Simulation summary

crystal  symmetry  system  theory  remark  result
initially unpassivated tungsten (100) surface with fluorine adsorbed to an areal density of 20.0 atoms/nm²  -  in-plane supercell area: 0.80 nm2  RPBE//r2SCAN+rVV10  a rebuilt layer, which a real surface needn't reach; r2SCAN+rVV10 missed its lab check on level shifts; r2SCAN+rVV10's magnetism here may be an artefact  vacuum level relative to the Fermi level 5.67 eV; ΔΦ relative to the unmodified surface 1.49 eV
4H-SiC  P63mc  Ge on Si's site next to a vacancy of C, 4H polytype, charge 0, on the C site with 4 Si at 1.89 Å and the Si site with 4 C at 1.89 to 1.90 Å, atom: Ge with 3 C at 1.96 to 2.10 Å, part of the defect  PBEsol ΔSCF on r2SCAN geometries  such values missed their lab check  Ge 2p core-level shift with respect to Ge_Si in the 0 charge state -0.44 eV
non-crystalline Al2O3 layer over a non-crystalline In3GaZn2O8 underlayer  -  O atom (bonded to 1 H at 0.99 Å, 1 Al at 1.75 Å and 1 In at 2.17 Å; bonded to the added H; 0.7 Å into the amorphous In3GaZn2O8 from the interface) at an O vacancy with added H (charge +3; 1.2 Å into the amorphous In3GaZn2O8 from the interface) in a stack  r2SCAN ΔSCF on HSE06 geometries  atoms' shifts narrowly missed their lab check; one small model of the interface; includes a wider rearrangement of the stack; atoms move off their sites; the passivant doesn't stay bonded at the defect  ΔBE (O 1s, same atom, with defect minus without) 2.64 eV
beta-trisilicon tetranitride  -  tantalum incorporated on the silicon sublattice  r2SCAN  -  dNN(Ta–N) at q = +1 1.92 angstrom; off-centre displacement of the Ta atom at charge +1 0.13 angstrom; dNN(Ta–N) at q = 0 1.95 angstrom; off-centre displacement of the Ta atom at charge 0 0.25 angstrom; dNN(Ta–N) at q = -3 1.81 angstrom; off-centre displacement of the Ta atom at charge -3 0.80 angstrom